Calculated properties

| crystal | symmetry | functional | result |
|---|---|---|---|
| In1 P1 Sr1 | Pnma, #62 | r2SCAN+rVV10 | mean Bader effective charge Q$_{B}$ of Sr 1.44 e; mean Bader effective charge Q$_{B}$ of In 0.11 e; mean Bader effective charge Q$_{B}$ of P -1.55 e |
| Co3 Ir1 La2 P4 | P$\bar{4}$m2, #115 | r2SCAN meta-GGA | mean Bader effective charge Q$_{B}$ of La 1.55 e; mean Bader effective charge Q$_{B}$ of Co 0.04 e; mean Bader effective charge Q$_{B}$ of Ir -0.65 e; mean Bader effective charge Q$_{B}$ of P -0.64 e |